DFT-r2SCAN predicts that K2 S4 Si1 [C2/m] has a magnetic moment per atom of 0.00 Bohr magnetons per atom.
DFT-HSE06 predicts that Cu1 S3 Tl1 Zr1 [Cmcm] has a calculated minimum direct energy gap of 1.57 eV.
Meep, on r2SCAN with the gap of G₀W₀@r2SCAN gives Ca1 Ge1 N3 Na1 Sr1 [C2/m] (gap: G0W0, wavelength: 193, period: 100, width: 30, height: 150) an extinction ratio of the wire-grid polariser at a wavelength of 193 nm of 42.4 dB and an optical transmission through the wire-grid polarizer (WGP) at 193 nm of 26 %.
DFT-HSE06 gives K3 Si2 Te8 Tl1 Zn2 [P222] an average volume per atom of 32.2 Å³ per atom.
DFT-r2SCAN predicts that a Co2 Fe6 Mn1(11-2) slab [C2/m] has a work function φ of 4.77 eV.
r2SCAN+U gives C2 Co3 O10 Se2 [C2/m] a calculated minimum direct energy gap of 2.73 eV and a calculated fundamental gap including spin–orbit effects of 2.70 eV.
DFT-r2SCAN predicts that Mg3 N4 W1 [Pmn21] has a dh of 3.5 pC/N, a lowest principal piezoelectric d coefficient (E ∥ polar axis) of -5.7 pC/N, a highest piezoelectric charge constant in shear of 15.9 pC/N, a largest squared coupling factor of the thickness-shear mode of 13.0 % and a clamped-film sensing figure of merit of 12.7 GV/m.
DFT-HSE06 gives Hf3 Ni3 Sc1 Te8 Tl1 [Pm] a κL along the highest-κL direction (BTE, HSE06, 300 K) of 1.90 W m⁻¹ K⁻¹.
DFT-r2SCAN predicts that Ca2 Co3 N3 Sr1 [Pmmm] has a magnetic moment per atom of 0.00 Bohr magnetons per atom.
AMSET (on r2SCAN's bands) gives Ga2PSe [P-3m1] (wavelength: 430, thickness: 400, diameter: 20, bias: 0.8, gap: HSE06, bands: semilocal) an electron mobility (μe) in the PD of 940.7 cm²/Vs and a mobility μp of holes in the photodiode material of 220.0 cm²/Vs.
DFT-r2SCAN predicts that the (10-10) surface of NaTaO2 [P63/mmc] has a surface energy γ of 1.64 J/m².
r2SCAN's bands fitted to HSE06's (without spin-orbit coupling) gives K3SbTe3 [P213] (temperature: 600, bands: hse06, doping: 21) a HSE06 bandgap used in the calculation (negative if the bands overlap) of 2.40 eV.
DFT-r2SCAN predicts that Al1 O4 Sb1 [Pbcn] has a density of 5.95 g/cc, a formation energy ΔEcp relative to the most competing phases of 12 meV atom⁻¹ and a cohesive energy of the solid of 5.22 eV per atom.
r2SCAN+U predicts that Cu1 F6 Mn1 [P-1] has a maximum local magnetic moment of 2.51 Bohr magnetons, a μ0M of 0.00 T and a FM stabilisation energy against the most favourable competing order of -3 meV per magnetic atom.
r2SCAN+rVV10 predicts that Ge1 In2 Mg1 N4 [I-4] has a ΔEf of -0.43 eV per atom.
DFT-r2SCAN predicts that Br1 F3 H1 Si1 Y1 [Cmcm] has a magnetic moment per atom of 0.00 Bohr magnetons per atom.
DFT-r2SCAN predicts that As2 Cs1 Ga1 K6 [C2/m] has a density of 1.76 g/cc and a cohesive energy of the solid of 1.78 eV per atom.
DFT-PBEsol gives Se4 Ti3 [P63/m] a magnetic moment per atom of 0.00 Bohr magnetons per atom.
DFT-r2SCAN gives Ti6Ga2O [Fm-3m] a modulus of rigidity of 60 GPa and an E-modulus of 159 GPa.
DFT-HSE06 gives ordered Cs0.5Rb0.5Bi [P21] a calculated energy band gap of 0.78 eV.
DFT-r2SCAN predicts that an In3 N2 Y7(010) slab [Cmmm] has a work function φ of 3.20 eV.
r2SCAN+U predicts that Cu2 Hf1 O11 Ta2 W1 [C2/c] has a ΔEf of -2.58 eV per atom.
DFT-r2SCAN predicts that Be2 Nb5 Si1 [I4/mcm] (spin-orbit: if heavy) has a lowest principal value of ρe-ph at 300 K from r2SCAN with any correction for spin-orbit interaction of 65.52 μΩ-cm, a ρ_max/ρ_min over directions (r2SCAN, SOC-corrected where applicable) of 1.30, a phonon-limited resistivity at 77 K from the Ziman formula (r2SCAN, including any spin-orbit correction) of 12.00 μΩ-cm, a d ln ρe-ph/dT at T = 300 K (r2SCAN, SOC-corrected where applicable) of 0.371 % per K, a Drude relaxation time at 300 K (r2SCAN, with any spin-orbit correction) of 6.2 fs and a bare plasma frequency from the r2SCAN functional, after any correction for spin-orbit effects of 3.18 eV.
r2SCAN+rVV10 predicts that Hf3 S23 Te1 Th1 Zr4 [Pm] has a density of 4.77 g/cc, a formation energy ΔEcp relative to the most competing phases of 49 meV atom⁻¹ and a cohesive energy of the solid of 5.28 eV per atom.